rhombohedral Bi3TeI (space group R3m, #160) by r²SCAN with spin-orbit coupling -> band gap by r2SCAN with spin-orbit coupling 0.00 eV, topological band gap by r2SCAN 0.00 eV
rhombohedral AuSiP (space group R3m, #160) by r²SCAN+rVV10 (remark: without LO-TO splitting) -> highest zone-center phonon frequency 565 cm⁻¹
monoclinic BeBaGeO4 (space group Cm, #8) by r²SCAN, of the electrons alone, at long wavelengths -> refractive index 1.732, birefringence 0.028
tetragonal GaHg2LiS4 (space group I-42m, #121) by r²SCAN -> mean electron effective mass 0.19 electron masses
tetragonal TaScO4 (space group I41md, #109) by r²SCAN -> formation energy -3.45 eV per atom
Li3RhH4 (space group Cmcm) by r²SCAN -> net magnetic moment 0.00 μB per atom
cubic CdNi6MgN2 (space group Fm-3m, #225) by PBEsol, harmonic -> highest phonon at Γ without the LO shift by PBEsol 598 cm⁻¹, lowest phonon among the waves that double the cell (negative if imaginary) by PBEsol 80 cm⁻¹, top of the phonon spectrum by PBEsol 601 cm⁻¹
InTe (space group P63/mmc), gap: HSE06, wavelength: 589, thickness: 500 by r²SCAN with spin-orbit coupling, by independent particles and with the shift to HSE06's gap, at long wavelengths -> long-wave refractive index by independent particles with spin-orbit coupling 3.05, long-wave birefringence by independent particles with spin-orbit coupling 0.133
rhombohedral K2TiO6H6 (space group R-3, #148) by r²SCAN -> volume 9.8 Å³ per atom
rhombohedral PaSmP2 (space group R-3m, #166) by PBEsol, at 300 K with vibrations -> volume at 300 K with vibrations by PBEsol 22.51 Å³ per atom
cubic RhZrP (space group F-43m, #216) by r²SCAN -> formation energy -1.18 eV per atom
trigonal Pt2TlSe3 (space group P-3m1, #164) by r²SCAN+rVV10 -> density 10.00 g/cm³, energy above competing phases -64 meV/atom, cohesive energy 4.28 eV/atom